crystal	system	method	remark	result
NH₂/H-terminated AlN(101̄0) (one NH₂ on each surface Al, one H on each surface N)	band of the rock of CH3 bonded to N (the 2nd highest in wavenumber of 3 such; 3 modes per cell) at the reacting site after the step N-H* + Hf(NMe2)4 → N-Hf(NMe2)3* + HNMe2, 0.9 nm² supercell	rev-vdW-DF2	the product may have lower forms	intensity-weighted band center in the harmonic approximation 1118 cm^-1
AlF adsorbed on the (100) facet of NiAl with Al as the terminating layer	-	detailed balance with unit sticking on r2SCAN+rVV10//rev-vdW-DF2	the same calculation in rev-vdW-DF2 missed its lab check on binding energies	log10 k_des (s⁻¹) at 200 °C -14.1; log10 k_des (s⁻¹) at 300 °C -8.9; log10 k_des (s⁻¹) at 400 °C -5.3
amorphous indium gallium oxide with an atomic In:Ga ratio of 1:1	In atom (bonded to 6 O; 3.90 Å from the defect) at an O vacancy holding one H (charge -1; as H on metal; the missing O was bonded to 3 In and 1 Ga; nearest metals Ga at 1.7 Å, In at 2.0 Å, In at 2.4 Å, In at 2.7 Å and In at 2.9 Å)	r2SCAN meta-GGA	such values missed their lab check, which had only other elements; a learned potential made the glass; the structure isn't a minimum in HSE06; it may ionize in a larger cell; metals trap two of the electrons, and in HSE06 such forms are almost never as stable as charge +1; the sign means little, as η is near 1	C_Q(¹¹⁵In) -199 MHz; EFG tensor asymmetry 0.92
gas-phase ion-pair formation e⁻ + Te(NEtMe)2 → Te(NEtMe)⁻ + NEtMe⁺ (rearranged) + e⁻	-	CCSD(T)//ωB97X-D3(BJ)	not checked against measurements	thermodynamic threshold (T = 0 K) 5.35 eV
Cl on O's site in amorphous InGaZnO4 (cooled at 270 K/ps)	at an O site originally bonded to Zn at 1.87 Å, Zn at 1.98 Å, In at 2.08 Å, In at 2.22 Å	r2SCAN meta-GGA	a learned potential made the glass; not checked against measurements; one site in one model; includes a lasting rearrangement of the glass	Fermi level, counted upwards from the conduction band minimum, at which the ion takes two electrons and parts into a neutral O vacancy and a distant ion (charge +1) 0.78 eV
Si₃N₄/Si(001)	Si atom (bonded to 1 N at 1.82 Å and 2 Si at 2.36 to 2.45 Å; 3.2 Å from the defect's centre; 1.0 Å into the Si from the interface) at an N vacancy with added H (charge 0; 0.3 Å into the amorphous Si3N4 from the interface) in a stack	HSE06 ΔSCF	atoms' shifts narrowly missed their lab check; one small model of the interface; atoms move off their sites; the frozen core made Si's shifts 12% too large in test molecules	ΔE_B(Si 2p) relative to the same atom in the defect-free system -0.77 eV
Mg+Sn co-substituted rocksalt GaN (cation-site fractions: 16.7% Mg, 16.7% Sn)	relaxed lattice parameters and positions (zero stress), one Ga₃₂Mg₈Sn₈N₄₈ SQS, no configurational averaging	r2SCAN+rVV10	-	effective CN of Ga 5.8; mean interatomic distance from Ga to its bonded neighbors 2.121 Å; effective CN of Sn 6.0; mean interatomic distance from Sn to its bonded neighbors 2.164 Å; effective CN of Mg 5.9; mean interatomic distance from Mg to its bonded neighbors 2.201 Å
gas-phase dissociative ionization e⁻ + MoCl₅(thf) → MoCl₄(thf)⁺ + Cl + 2 e⁻	thf: tetrahydrofuran	r2SCAN-D4//ωB97X-D3(BJ)	not checked against measurements	thermodynamic threshold (T = 0 K) 9.82 eV